Simulation summary

Within r²SCAN+U, Cs2NaPuCl6 (Fm-3m) is found to have an EFG tensor eigenvalue Vzz for Cs of 0.033 ×10²¹ V/m², a η of the EFG at Cs of 0.00, a size of the Cs NMR quadrupolar coupling CQ of 0.0028 MHz, a max. NQR freq. (Cs) of 0.0006 MHz, an EFG tensor eigenvalue Vzz for Na of -0.077 ×10²¹ V/m² and a η of the EFG at Na of 0.00.

hexagonal Ra2(NO3)(OH)3 (P-62m) was studied in r²SCAN shifted to the HSE06 gap, where its ordinary refractive index at 589 nm equals 1.71 and its c-axis refractive index at 589 nm equals 1.61.